First-principles data

| Compound | Space group | Theory | Remark | Bulk modulus [GPa] | expt. |
|---|---|---|---|---|---|
| RbScTe2 | R-3m | r2SCAN meta-GGA | - | 33 | - |
| rhombohedral Be₂Cd₃Se₄Te | R3m, #160 | DFT (PBEsol) | - | 54 | - |
| monoclinic Ta₃Hf₂Nb₃C₈ | P2/m, #10 | r2SCAN meta-GGA | - | 305 | - |
| chalcopyrite silver aluminum selenide | - | MACE-MPA-0 (machine-learned potential) | - | 51 | - |
| BaRhRuSn2 | P4/nmm | SevenNet-l3i5 (machine-learned potential) | - | 83 | - |
| tetragonal CdCaO₂ | P4/mmm, #123 | DFT (PBEsol) | - | 128 | - |
| tetragonal HgZn₄O₅ | I4/m, #87 | SevenNet-0 (machine-learned potential) | - | 126 | - |
| cubic AlAuPtSc | F-43m, #216 | MACE-MPA-0 (machine-learned potential) | - | 131 | - |
| Cd2HfZrN4 | P2/m | DFT (PBEsol) | - | 190 | - |
| Zr4FeCu3 | P4/mmm | EAM (force field) | - | 118 | - |
| orthorhombic Zn₃SeTe₂ | C222, #21 | DFT (PBEsol) | - | 61 | - |
| tetragonal Au₉MnTi₂ | P4/mmm, #123 | DFT (PBEsol) | - | 158 | - |
| tetragonal SnSbO₄ | I-4m2, #119 | MACE-MPA-0 (machine-learned potential) | - | 126 | - |
| hexagonal Ru₃Hf₃GeSi₂ | P-62m, #189 | SevenNet-0 (machine-learned potential) | - | 188 | - |
| monoclinic BiSc₃Te₅Se | P2₁/m, #11 | MACE-MPA-0 (machine-learned potential) | - | 30 | - |
| tetragonal AlY₄S₃ | I4/mmm, #139 | HSE06 hybrid DFT | - | 80 | - |
| orthorhombic Zn₂MgSSe₂ | Imm2, #44 | HSE06 hybrid DFT | - | 61 | - |
| trigonal TaVCSe₂ | P3m1, #156 | HSE06+D3(BJ) | - | 98 | - |
| CaUSi4 | Cm | SevenNet-0 (machine-learned potential) | not the ground state | 78 | - |
| rhombohedral RuNaO₃ | R-3c, #167 | SevenNet-l3i5 (machine-learned potential) | not the ground state | 146 | - |
| Au6InSn | P-6m2 | PET-OMAD-S (machine-learned potential) | - | 119 | - |
| rhombohedral CoRu₃Sc₂ | R-3m, #166 | DFT-LDA | - | 214 | - |
| tetragonal strontium orthosilicate | I4/mmm, #139 | BEEF-vdW | - | 121 | - |
| tetragonal PdTa | P4/nmm, #129 | EAM (force field) | doubtful: it relaxed to a cell whose proportions differ from the given one's by over 8% | 168 | - |
| tetragonal Cu₃SiTe₄ | I-42m, #121 | PET-OMat-S (machine-learned potential) | - | 54 | - |
| monoclinic HfZnY₂O₆ | C2/m, #12 | SevenNet-l3i5+D3(BJ) (machine-learned potential) | - | 134 | - |
| orthorhombic Nb₇Ta | Immm, #71 | PET-MAD-S 1.6 (machine-learned potential) | - | 109 | - |
| tetragonal ZnIr₃W₂ | P4/mmm, #123 | MACE-MPA-0 (machine-learned potential) | - | 287 | - |
| hexagonal Sn₂InNi₉ | P-6m2, #187 | PET-OMat-S (machine-learned potential) | - | 121 | - |
| tetragonal Al₃CuAg₂Mo₂ | P4mm, #99 | PET-OMat-S (machine-learned potential) | - | 133 | - |
| orthorhombic potassium tantalate | Cmmm, #65 | HSE06 hybrid DFT | - | 150 | KTaO3 (Pm-3m): bulk modulus 230 GPa |
| trigonal Al₃InP₃As | P3m1, #156 | MACE-MPA-0 (machine-learned potential) | - | 82 | - |